the reaction Ru(acac)2(CO)2* → Ru(CH3C(O)CC(CH3)O)(acac)(CO)2* + H* on Al-terminated RuAl(100) precovered with 4.3 C2H5 per nm², 1.61 nm² cell, acac: acetylacetonate | harmonic transition-state theory on optB88-vdW//rev-vdW-DF2 (remark: the same calculation in rev-vdW-DF2 missed its lab check on clean surfaces' barriers; any barrier to entering the layer is left out; may be too fast, as any rise to the separated fragments isn't counted) | log10 of the reaction probability per collision from the gas (300 °C, if the layer doesn't block it) 0.0
reaction Rh(CH2CHCHCH2)(Cp)* + O* → Rh(Cp)* + CH2CHCHCH2O* on Rh(211) | harmonic transition-state theory on r2SCAN+rVV10//rev-vdW-DF2 (remark: the same calculation in rev-vdW-DF2 missed its lab check on barriers; an adsorbate's ring lies on the surface, and has nearly left its metal; the path may rise further; a much lower path may exist; only an estimate, as no saddle converged; the slab's lower magnetic state isn't used) | log10 of the backward rate constant in s⁻¹ (300 °C, per site at unit coverages) -8.8
diffusion of the Al self-interstitial along the coincidence interface of NiAl(110) with N-terminated wurtzite AlN(000-1), matched at 8:11 surface cells, rotated by 12.4°, AlN strained by 3.7% and -2.7% | PBEsol (remark: the same calculation in r2SCAN missed its lab check; an idealized interface; the defect's lowest form includes an antisite, and might come apart; a path might leave an antisite behind; may depend on the cell's width) | migration barrier (along [001]) 2.48 eV | migration barrier in the easiest direction minus the bulk's 1.42 eV | migration barrier in the easiest direction minus the bulk's, plus the segregation energy -3.77 eV
T-phase (P42/nmc) ZrO2 (101) film with 6 layers of metal ions and vacuum on both sides, 1 silicon in place of zirconium per 91 Å² cell, second cation layer, clean surfaces, 1×2, Miller indices from a 3.6×3.6×5.2 Å cell | one-shot HSE06 on r2SCAN+rVV10 orbitals and geometries (remark: not checked against measurements; the k-mesh can miss a band edge) | ionisation energy (face near the dopants) 7.92 eV | ionisation energy (far face) 7.84 eV | electron affinity (face near the dopants) 2.43 eV | electron affinity (far face) 2.35 eV | theoretical band gap (counting any surface states) 5.5 eV
a C dangling bond (backed by three C) near the interface of SiO2 on diamond(111), 0.7 Å into the diamond from interface 1, total charge +1, reaction: C-H + H on an anion → bare C + H2 | HSE06 (remark: one path at one site in one model; not checked against measurements) | forward barrier 3.32 eV | reverse barrier 0.33 eV | reaction energy (final less initial state) 2.99 eV
GaAl7N8 (Cm), Nb on Al's site, an ordered alloy, on the 4b site with 4 N neighbours at a mean 1.89 Å | r2SCAN with HSE06 band edges | highest stable charge 2 e
β-phase Ga2O3 (C2/m) at a doping level of 3.2×10²¹ cm⁻³ (As substituting for 8.33% of the Ga atoms), charge-neutral periodic doping, site bonded to 6 oxygen atoms, cell fixed to the undoped r2SCAN lattice, dopant site symmetry m, no spin-orbit interaction | HSE06 on r2SCAN geometries (remark: not checked against measurements) | theoretical mean energy of the As s level in the gap (above the valence band edge) 2.08 eV | theoretical bottom of the As s level in the gap (above the valence band edge) 1.86 eV | theoretical top of the As s level in the gap (above the valence band edge) 2.22 eV | filling of the As s level in the gap 100 % | share on As of the As s level in the gap 31 %
the second transition state in the aqueous cleavage of the Ge-O bond of Ge(OH)3-OH by F⁻, 3 further explicit waters, etchant at 1 mol/L, associative path; at this point: Ge-O breaks and 2 H transfers | B3LYP-D4/C-PCM | Ge-O distance (bond to the leaving group) 2.767 Å | magnitude of the imaginary frequency 87 cm-1
α-Al2O3 (R-3c), Zn–H defect pair (Zn_Al–H_i), net magnetization 0 μB (q = 0), 1 μB (q = -1), metastable geometry for q = -1 | r2SCAN (remark: one charge is never the lowest (negative U)) | mass-weighted displacement ΔQ between the charge states (0/-1) 2.71 amu^½ Å | largest displacement of an atom between the charge states (0/-1) 1.07 Å
Al-for-Mo substitution at the coincidence interface of Ru(0001) on tetragonal MoSi2(110), Γ = 1/1.24 atoms/nm², 7:19 interface supercell, twisted by 4.2°, Ru lattice strained 1.6% and 1.3% | RPBE (remark: the same calculation in r2SCAN missed its lab check; an idealized interface, with no sites tried inside the Ru; a lower structure may exist; a lower, rearranged form isn't counted; the conductor would break within itself first) | Rice-Wang change in the work of separation per solute atom (negative if embrittling) (solute on the Ru fracture surface) -0.43 eV
MgZnO2 in space group Pmc2₁ doped to 2.6×10²¹ cm⁻³ with Si on the Mg sublattice (12.5% of sites), periodically doped ordered alloy, neutral impurities, r2SCAN cell parameters from before doping, excluding SOC | r2SCAN (remark: not checked against measurements) | Fermi level above the conduction band edge (undoped host with as many electrons in jellium) 2.213 eV
amorphous InGaZnO4 with 6.9 OH per nm², band of the Ga-O stretch of OH bonded to Ga (the lower in wavenumber of 2 such; one mode per cell) at the reacting site before the step O-H* + O-ZnEt* → (O)2Zn* + C2H6 (earlier: ZnEt2 binds at O-H and loses Et as C2H6), 1.2 nm² cell | rev-vdW-DF2 (remark: not checked against measurements; one small patch, and a learned potential made the glass) | infrared intensity (per cell, field normal to the surface) 7.8 km/mol
β-Ga2O3 (C2/m), Ge–Mg defect pair (Ge_Ga–Mg_Ga), q = +1, S = 1/2, 4-fold and 6-fold coordinated Ga sites with mean O–Ga distances of 1.84 and 2.00 Å, approximate C1 symmetry | PBEsol on HSE06 geometries | net spin on all the Ga atoms -0.01 electrons | net spin on all the Ge atoms 0.00 electrons | net spin on all the Mg atoms 0.00 electrons | net spin on all the O atoms 1.02 electrons
Cu(111) clean surface, reaction NMe2* → NMe* + CH3* (ligand's decomposition on a metal; following HNMe2 → NMe2* + H), 0.88 nm² surface cell | transition-state theory on RPBE//r2SCAN+rVV10 (remark: not checked against measurements) | log10 of the rate constant of crossing the barrier in s⁻¹ (100 °C) -10.4 | log10 of the rate constant of crossing the barrier in s⁻¹ (200 °C) -5.4 | log10 of the rate constant of crossing the barrier in s⁻¹ (300 °C) -2.1 | log10 of the rate constant of crossing the barrier in s⁻¹ (400 °C) 0.2
amorphous In-Ga-Zn-O (In:Ga:Zn = 3:1:2), O atom (neighbours Zn at 2.04 Å (which has 5 O), In at 2.10 Å (5 O), In at 2.18 Å (5 O), In at 2.28 Å (5 O); 2.36 Å from the defect) at an O vacancy (charge +2; the missing O was bonded to 4 In; nearest metals In at 2.3 Å, In at 2.4 Å, In at 2.5 Å, In at 2.6 Å and Ga at 3.5 Å) | r2SCAN (remark: not checked against measurements; a learned potential made the glass; without the cell's charged background, about 0.2 eV higher per unit of positive charge; with the core hole its sign may differ) | initial-state O 1s binding-energy shift (relative to its element's mean in the defect-free film) 0.67 eV | initial-state O 1s binding-energy shift (relative to the same atom without the defect) 0.91 eV
γ-InSe (R3m) doped with Zn on 3.12% of the In sites (5.3×10²⁰ cm⁻³), bulk, neutral dopants in a periodic supercell, site with 3 Se and 1 In neighbors below the layer midplane (along z), pristine r2SCAN+rVV10 lattice constants, 3m site symmetry, SOC neglected | r2SCAN on r2SCAN+rVV10 geometries (remark: the same calculation in HSE06 missed its lab check; another form is close in energy, and other methods may prefer it) | optical effective mass along c (undoped host with as many holes in rigid bands) 0.249 m_e | optical effective mass perpendicular to c (undoped host with as many holes in rigid bands) 1.37 m_e
amorphous InGaO_x (In/Ga = 1/5), O atom (bonded to 3 Ga at 1.85 to 2.00 Å), quenched, defect-free, sample ID 6 | r2SCAN with semicore states (remark: such values missed their lab check; a learned potential made the glass) | quadrupole coupling C_Q of ¹⁷O 5.55 MHz
sixfold-coordinated site on ScF3(100), reaction ScBr3* → Sc vacancy + ScBr3(g) at a top Sc atom (originally bonded to 6 F), 1.62 nm² surface cell | HSE06-D3(BJ)//r2SCAN+rVV10 (remark: not checked against measurements; a state may be metastable; includes a rearrangement of the surface; the vacancy's form may be peculiar to r2SCAN+rVV10) | desorption energy of the etch product 4.58 eV
amorphous Ga-Zn oxide (Ga:Zn = 2:1), Ga atom (bonded to 4 O; 3.62 Å from the defect) at an O vacancy holding two H (charge +2; as one H on metal and a hydroxyl; the missing O was bonded to 2 Ga and 2 Zn; nearest metals Ga at 1.7 Å, Ga at 2.3 Å, Zn at 2.4 Å, Zn at 2.5 Å and Ga at 3.5 Å) | r2SCAN (remark: not checked against measurements; a learned potential made the glass; without the cell's charged background, about 0.2 eV higher per unit of positive charge; with the core hole its sign may differ) | initial-state Ga 1s binding-energy shift (relative to its element's mean in the defect-free film) 0.01 eV | initial-state Ga 1s binding-energy shift (relative to the same atom without the defect) 0.16 eV
BP (F-43m) with a substitutional germanium concentration of 1.3×10²¹ cm⁻³ (3.12% of the boron sublattice), neutral dopants in a periodic supercell, undoped r2SCAN lattice parameters, without SOC | r2SCAN (remark: not checked against measurements) | Fermi level above the conduction band edge (undoped host with as many electrons in rigid bands) 0.304 eV | density of states at the Fermi level (undoped host with as many electrons in rigid bands) 6.9e+21 per eV per cm³
reaction H2* → 2 H* on Cl-precovered (7.7 nm⁻²), Al/Co-terminated CoAl(110), surface cell area 0.91 nm² | harmonic transition-state theory on rev-vdW-DF2 (remark: this method missed its lab check on clean surfaces' barriers; the program warned about an electronic state) | log10 of the backward rate constant in s⁻¹ (300 °C, per site at unit coverages) -4.5 | log10 of the reaction probability per collision from the gas (300 °C, if the layer doesn't block it) -11.6
gas-phase dissociation MnCp(C2H4)(CO)2⁺ → Mn(C2H4)(CO)2⁺ + Cp | ωB97M-V//ωB97X-D3(BJ) (remark: not checked against measurements; the double hybrid and the other functionals disagree) | dissociation energy at 0 K 3.01 eV
prereaction complex for gas-phase formation of MoCl6 from MoCl4 and Cl2 by oxidative addition (OA), in the S = 1 spin state | r2SCAN-D4//ωB97X-D3(BJ) (remark: not checked against measurements) | enthalpy at 298 K relative to the separated reactants -15.6 kJ/mol
zinc blende Si0.5Ge0.5, P–F defect pair (P_Ge–F_i), an ordered alloy, charge 0, C3v symmetry, local vibrational mode: the 3rd highest of 5, mostly of atoms other than the defect's F and P, 2-fold degenerate | r2SCAN | share of the mode's kinetic energy (on a Si 1.76 Å from the defect's F) 0.08 | share of the mode's kinetic energy (on the defect's P) 0.08 | share of the mode's kinetic energy (on a Si 2.34 Å from the defect's P, the highest in share of 3 such) 0.07 | share of the mode's kinetic energy (on a Si 2.34 Å from the defect's P, the 2nd highest in share of 3 such) 0.07 | share of the mode's kinetic energy (on a Si 2.34 Å from the defect's P, the 3rd highest in share of 3 such) 0.07